1. O_i near the SiO<sub>2</sub>/Si<sub>0.75</sub>Ge<sub>0.25</sub>(001) interface, Si<sub>0.75</sub>Ge<sub>0.25</sub> strained to Si, 0.1 Å into Si<sub>0.75</sub>Ge<sub>0.25</sub> from interface 1, Si coordination 2 (charge 0) and 2 (charge -2): HSE (remark: one site in one model; shallow levels aren't counted) sole stable charge state within the Si<sub>0.75</sub>Ge<sub>0.25</sub> band gap 0.00 e